Computed values

We ran rev-vdW-DF2 on TaWCN (Pmn21) and found that its density of states N(E) averaged over approximately E_F ± 0.2 eV is 0.271 states/eV per atom.

When Ti2MoAu (P4/mmm) is calculated with vdW-DF-cx, the density of states N(E) averaged over approximately E_F ± 0.2 eV is 0.852 states/eV per atom and the Fermi-surface average of v_F is 3.304 10⁵ m/s.

When Ta7Ti (P4/mmm) is calculated with r²SCAN+rVV10, the density of states N(E) averaged over approximately E_F ± 0.2 eV is 1.429 states/eV per atom.

When Cu2Zn4AlSi (P-6m2) (on the lattice of Pt2Zn4AlSi) is calculated with HSE06, the density of states N(E) averaged over approximately E_F ± 0.2 eV is 0.253 states/eV per atom.

When Rh2PtCu3 (Amm2) is calculated with r²SCAN+SOC, the density of states N(E) averaged over approximately E_F ± 0.2 eV is 1.081 states/eV per atom.

When C4V3Zr (Pmmm) is calculated with OFR2, the density of states N(E) averaged over approximately E_F ± 0.2 eV is 0.510 states/eV per atom.

We ran PBEsol on Au2SrZn (R-3m) and found that its density of states N(E) averaged over approximately E_F ± 0.2 eV is 0.380 states/eV per atom, its Fermi-surface average of v_F is 8.272 10⁵ m/s, its Hill-averaged shear modulus G_H is 25.38 GPa, its Young's modulus (Voigt–Reuss–Hill average) is 66.76 GPa, its C11 is 119.5 GPa and its C12 is 58.93 GPa.

When Al2Co3Ge2 (Immm) is calculated with HLE17, the density of states N(E) averaged over approximately E_F ± 0.2 eV is 0.510 states/eV per atom.

When Si2Ta3Ti (Fmm2) (+1% biaxial strain in the (001) plane) is calculated with optB88-vdW, the density of states N(E) averaged over approximately E_F ± 0.2 eV is 0.632 states/eV per atom.

We ran vdW-DF-C09 on indium(I) sulfide (In2S) (Cmcm) and found that its density of states N(E) averaged over approximately E_F ± 0.2 eV is 0.231 states/eV per atom.

When LaTi2PdAu (I4mm) is calculated with PBEsol, the density of states N(E) averaged over approximately E_F ± 0.2 eV is 1.320 states/eV per atom, the Hill-averaged shear modulus G_H is 23.78 GPa, the Young's modulus (Voigt–Reuss–Hill average) is 66.46 GPa, the C11 is 147.1 GPa, the C12 is 74.90 GPa and the C13 is 101.5 GPa.

When AgNiP (F-43m) (on the lattice of CuNiP) is calculated with LAK, the density of states N(E) averaged over approximately E_F ± 0.2 eV is 0.526 states/eV per atom, the Fermi-surface average of v_F is 7.147 10⁵ m/s and the maximum spin magnetic moment on a single atom is 0.000 Bohr magnetons.

We ran PBEsol on sodium (Na) (Im-3m) and found that its density of states N(E) averaged over approximately E_F ± 0.2 eV is 0.457 states/eV per atom, its Fermi-surface average of v_F is 10.70 10⁵ m/s, its intraband plasma frequency ω_p (isotropic average) is 6.045 eV and its ρ × λ (directional average) is 13.91 10⁻¹⁶ Ω m². As measured, it has a plasma energy of 5.71 eV (bcc, optical).

We ran r²SCAN+SOC on AgAlZr2 (P4/mmm) and found that its density of states N(E) averaged over approximately E_F ± 0.2 eV is 0.803 states/eV per atom and its Fermi-surface average of v_F is 3.614 10⁵ m/s.

We ran mBEEF on anti-NiAs-type niobium nitride (+1% biaxial strain in the (11-20) plane) and found that its density of states N(E) averaged over approximately E_F ± 0.2 eV is 0.190 states/eV per atom, its Fermi-surface average of v_F is 4.384 10⁵ m/s, its total energy per atom referenced to zero strain is 5.858 meV per atom and its direction-averaged in-plane stress σ_ip (positive for tension) is 6.647 GPa.

When F6NbZn (P312) (at 10 GPa) is calculated with MS1, the density of states N(E) averaged over approximately E_F ± 0.2 eV is 1.180 states/eV per atom.

We ran vdW-DF2 on MgZrNi2 (Fm-3m) (+1.5% shear strain between [001] and [110]) and found that its density of states N(E) averaged over approximately E_F ± 0.2 eV is 0.744 states/eV per atom, its Fermi-surface average of v_F is 4.368 10⁵ m/s, its total energy per atom referenced to zero strain is 0.693 meV per atom and its tangential stress is 0.884 GPa.

We ran HSEsol on AgGaSn2 (P4/mmm) and found that its density of states N(E) averaged over approximately E_F ± 0.2 eV is 0.293 states/eV per atom.

When zinc selenide (ZnSe) (Fm-3m) is calculated with LDA, the density of states N(E) averaged over approximately E_F ± 0.2 eV is 0.352 states/eV per atom, the Fermi-surface average of v_F is 5.223 10⁵ m/s and the total energy per atom referenced to the wurtzite (B4) structure is 253.6 meV per atom.

When PdAgO2 (Pmmm) (+2% biaxial strain in the (001) plane) is calculated with LDA, the density of states N(E) averaged over approximately E_F ± 0.2 eV is 0.409 states/eV per atom and the Fermi-surface average of v_F is 3.352 10⁵ m/s.

We ran r2SCAN on CaGd2InS (P4/mmm) (remark: not the ground state) and found that its density of states N(E) averaged over approximately E_F ± 0.2 eV is 0.386 states/eV per atom, its electron spin polarization in an energy window around E_F is 31.82 % and its maximum spin magnetic moment on a single atom is 6.945 Bohr magnetons.

We ran SOGGA on AgAsBa4 (P2/m) and found that its density of states N(E) averaged over approximately E_F ± 0.2 eV is 1.070 states/eV per atom.

When BaLaSi2Zn2 (P-3m1) is calculated with HSE06, the density of states N(E) averaged over approximately E_F ± 0.2 eV is 0.463 states/eV per atom, the Hill-averaged shear modulus G_H is 45.17 GPa, the Young's modulus (Voigt–Reuss–Hill average) is 108.4 GPa, the C11 is 139.6 GPa, the C12 is 26.47 GPa and the C13 is 29.73 GPa.

We ran WC on InSnSb (P3m1) (+1.5% uniaxial strain along [0001]) and found that its density of states N(E) averaged over approximately E_F ± 0.2 eV is 0.400 states/eV per atom and its Fermi-surface average of v_F is 8.715 10⁵ m/s.